Within DFT-HSE06, interstitial Ir (Irᵢ) in alpha-quartz silicon dioxide (charge 0, spin 1/2, about C1 symmetry, nucleus: O with 2 Si at 1.61 to 1.63 Å, 2.71 Å from the atom with the most spin) is found to have a ¹⁷O principal hyperfine coupling constant (smallest in magnitude) of -39.6 MHz, an intermediate-magnitude principal value of the ¹⁷O hyperfine tensor of -39.7 MHz, a principal component of A(¹⁷O) with the largest absolute value of -55.9 MHz and a core contribution to the ¹⁷O Fermi contact term of 3.47 MHz.

Within DFT-HSE06, F on O's site next to Si on Hf's site in HfO2 [Pca21] (charge 0, spin 1/2, on the O site with 3 Hf at a mean 2.10 Å, about C1 symmetry, nucleus: O with 1 Si at 1.72 Å and 3 Hf at 2.27 to 2.33 Å, 1.72 Å from the atom with the most spin) (remark: this charge is never the stable one; the electron may be partly the host's own) is found to have a ¹⁷O principal hyperfine coupling constant (smallest in magnitude) of -49.9 MHz, an intermediate-magnitude principal value of the ¹⁷O hyperfine tensor of -50.0 MHz, a principal component of A(¹⁷O) with the largest absolute value of -74.2 MHz and a core contribution to the ¹⁷O Fermi contact term of 5.45 MHz.

A pair made of a F atom occupying an O lattice site and a F atom occupying an O lattice site (F_O–F_O) in alpha-aluminium oxide (charge +1, spin 1/2, about C2 symmetry, nucleus: O with 4 Al at 1.86 to 1.99 Å, 1.99 Å from the atom with the most spin) was studied in DFT-HSE06 (remark: this charge is never the stable one), where its ¹⁷O principal hyperfine coupling constant (smallest in magnitude) equals -154 MHz, its intermediate-magnitude principal value of the ¹⁷O hyperfine tensor equals -155 MHz, its principal component of A(¹⁷O) with the largest absolute value equals -194 MHz and its core contribution to the ¹⁷O Fermi contact term equals 7.84 MHz.

Within DFT-HSE06, Mn on Zr's site in monoclinic ZrO2 [P21/c] (charge 0, spin 3/2, about C1 symmetry, nucleus: O with 1 Mn at 1.93 Å and 2 Zr at 2.18 to 2.21 Å, 1.93 Å from the atom with the most spin) is found to have a ¹⁷O principal hyperfine coupling constant (smallest in magnitude) of -1.78 MHz, an intermediate-magnitude principal value of the ¹⁷O hyperfine tensor of -4.36 MHz, a principal component of A(¹⁷O) with the largest absolute value of 12.4 MHz and a core contribution to the ¹⁷O Fermi contact term of -1.38 MHz.